crystal & space group & theory & average formation energy E_f for a vacancy set [eV] \\
\hline
Zr-Rh-Zn compound ZrRh3Zn2 & P-3m1 & r2SCAN & 1.66 \\
Tb-Au-Bi compound Tb5Au2Bi & I4/mcm & r2SCAN & 1.44 \\
tantalum germanide (Ta2Ge) & Pnma & r2SCAN & 1.99 \\
zirconium iron silicide (Zr2Fe3Si) & P63/mmc & r2SCAN & 2.81 \\